Computed values

With r2SCAN+rVV10, we obtain for TlPb2YBr8 [No. 10] a 4d-projected electron count per Y site in the occupied bands of 1.6, a 4p-projected electron count per Br site in the occupied bands of 5.4 and a Br 4p-band center vs. VBM (occupied states) of -1.97 eV.

Calculations on CsRbAu2ZrTe4 [P2] with r2SCAN+rVV10 yield a 5p-projected electron count per Cs site in the occupied bands of 6.0, a Cs 5p-band center vs. VBM (occupied states) of -8.80 eV, a 4p-projected electron count per Rb site in the occupied bands of 6.0, a Rb 4p-band center vs. VBM (occupied states) of -11.71 eV, a 5d-projected electron count per Au site in the occupied bands of 9.8 and an Au 5d-band center vs. VBM (occupied states) of -3.88 eV.

Calculations on ThFe2Al10 [No. 63] with r²SCAN yield a 3p-projected electron count per Al site in the occupied bands of 2.1 and an occupied Al 3p band center relative to the Fermi level of -4.07 eV.

Calculations on CaYRhGa [No. 38] with r²SCAN yield a 4d-projected electron count per Y site in the occupied bands of 1.9, an occupied Y 4d band center relative to the Fermi level of -1.96 eV, a 4d-projected electron count per Rh site in the occupied bands of 8.5, an occupied Rh 4d band center relative to the Fermi level of -2.34 eV, a 4s-projected electron count per Ga site in the occupied bands of 1.4 and an occupied Ga 4s band center relative to the Fermi level of -6.42 eV.

Calculations on TlCrHfSe4 [No. 10] with r2SCAN+rVV10 yield a 6s-projected electron count per Tl site in the occupied bands of 1.9, a Tl 6s-band center vs. VBM (occupied states) of -4.88 eV, a 6p-projected electron count per Tl site in the occupied bands of 0.9, a 3d-projected electron count per Cr site in the occupied bands of 4.7, a Cr 3d-band center vs. VBM (occupied states) of -2.23 eV and a 5d-projected electron count per Hf site in the occupied bands of 2.6.

With r²SCAN, we obtain for LaPd2Al2 [No. 129] a 3p-projected electron count per Al site in the occupied bands of 2.0 and an occupied Al 3p band center relative to the Fermi level of -2.62 eV.

Calculations on YScZn [No. 107] with r²SCAN yield a 4d-projected electron count per Y site in the occupied bands of 2.4, an occupied Y 4d band center relative to the Fermi level of -1.30 eV, a 3d-projected electron count per Sc site in the occupied bands of 1.9, an occupied Sc 3d band center relative to the Fermi level of -1.11 eV, a 3d-projected electron count per Zn site in the occupied bands of 9.9 and an occupied Zn 3d band center relative to the Fermi level of -7.20 eV.

Calculations on hcp Sm [No. 194] with r²SCAN yield a 5d-projected electron count per Sm site in the occupied bands of 2.1 and an occupied Sm 5d band center relative to the Fermi level of -1.00 eV.

Calculations on C18H18AuN6NaO2S6 [No. 2] with r2SCAN+rVV10 yield a 5d-projected electron count per Au site in the occupied bands of 9.1, an Au 5d-band center vs. VBM (occupied states) of -5.05 eV, a 2p-projected electron count per C site in the occupied bands of 2.7, a C 2p-band center vs. VBM (occupied states) of -5.96 eV, a 2p-projected electron count per O site in the occupied bands of 4.7 and an O 2p-band center vs. VBM (occupied states) of -4.08 eV.

With r2SCAN+rVV10, we obtain for ordered Zr0.75Ti0.25Bi [No. 59] a 4d-projected electron count per Zr site in the occupied bands of 3.1, an occupied Zr 4d band center relative to the Fermi level of -1.93 eV, a 3d-projected electron count per Ti site in the occupied bands of 2.9, an occupied Ti 3d band center relative to the Fermi level of -1.38 eV, a 6s-projected electron count per Bi site in the occupied bands of 1.7 and an occupied Bi 6s band center relative to the Fermi level of -11.19 eV.

With r²SCAN, we obtain for Ba2Au2In [C2/c] a 5p-projected electron count per Ba site in the occupied bands of 6.0, an occupied Ba 5p band center relative to the Fermi level of -14.17 eV, a 5d-projected electron count per Au site in the occupied bands of 9.8, an occupied Au 5d band center relative to the Fermi level of -4.57 eV, a 5s-projected electron count per In site in the occupied bands of 1.6 and an occupied In 5s band center relative to the Fermi level of -5.24 eV.

With r²SCAN, we obtain for TiTaC2 [P4/mmm] a 3d-projected electron count per Ti site in the occupied bands of 2.7, an occupied Ti 3d band center relative to the Fermi level of -3.76 eV, a 5d-projected electron count per Ta site in the occupied bands of 3.7, a 2p-projected electron count per C site in the occupied bands of 3.4 and an occupied C 2p band center relative to the Fermi level of -4.23 eV.